First-principles data

Ag at the coincidence interface of Ru(0001) with N-terminated WC-type TaN(0001), one solute atom per 1.01 nm², matched at 16:13 surface cells, rotated by 13.9°, TaN strained by 2.2% and 2.2%; r²SCAN (remark: not checked against measurements; an idealized interface, with no sites tried inside the TaN; the fracture surfaces are metastable); surface segregation energy E_seg^surf relative to substitution in bulk Ru, solute on the TaN fracture surface (negative if bound) -1.34 eV